Simulation summary

RbCoH4 (space group C2/m) by hybrid DFT (HSE06) -> calculated least direct gap 2.19 eV, calculated band gap with spin-orbit coupling 2.19 eV
MoCr₂SiO₆ (space group P1) by hybrid DFT (HSE06) -> calculated least direct gap 2.45 eV
LiNbO3 (space group Pbcm) by hybrid DFT (HSE06) -> calculated least direct gap 4.38 eV, calculated band gap with spin-orbit coupling 4.31 eV [measured: LiNbO3 (R3c): smallest direct gap 4.0 eV (single crystal, 298 K, direct transition), optical gap 3.78 eV (single crystal, indirect, non-reduced crystal, optical absorption)]
CuLu₂O₄ (space group I4/mmm) by hybrid DFT (HSE06) -> calculated least direct gap 3.31 eV
Zn₂SrAs₂ (space group P3̄m1) by GW (G₀W₀@r2SCAN) -> calculated least direct gap 1.25 eV, quasiparticle weight at valence top 0.77, quasiparticle weight at conduction bottom 0.79, calculated band gap with spin-orbit coupling 1.16 eV, calculated least direct gap with spin-orbit coupling 1.16 eV
NpSrTl₂Br₈ (space group P2/m) by hybrid DFT (HSE06) -> calculated least direct gap 2.05 eV
Ca2W3O8 (space group Cm) by GW (G₀W₀@r2SCAN) -> calculated least direct gap 2.44 eV, quasiparticle weight at valence top 0.76, quasiparticle weight at conduction bottom 0.75, calculated band gap with spin-orbit coupling 2.10 eV, calculated least direct gap with spin-orbit coupling 2.37 eV
C₁₆H₁₂O₃ (space group P2₁) by hybrid DFT (HSE06) -> calculated least direct gap 2.48 eV, calculated band gap with spin-orbit coupling 2.48 eV
C₂₈H₄₆Mn (space group P1̄) by r2SCAN+rVV10 -> calculated least direct gap 1.16 eV
ZnCa₃P (space group Pnma) by r2SCAN+rVV10 -> calculated least direct gap 0.32 eV
TiSi₂O₆ (space group Pbca) by hybrid DFT (HSE06) -> calculated least direct gap 5.97 eV, calculated band gap with spin-orbit coupling 5.96 eV
BaTi4(PO4)6 (space group R-3) by hybrid DFT (HSE06) -> calculated least direct gap 4.68 eV, calculated band gap with spin-orbit coupling 4.65 eV